Au2InSn2Si3 [C2/m]
functional: DFT-r2SCAN
enthalpy of formation: -0.05 eV per atom

Ir2OsO6 [Pbcn]
functional: DFT-r2SCAN
enthalpy of formation: -0.91 eV per atom

Cr5Te6 [P-31m], (11-20) surface
functional: DFT-r2SCAN
workfunction: 5.00 eV

ThTiO4 [I4_1/a]
functional: DFT-HSE06
calculated band gap: 5.44 eV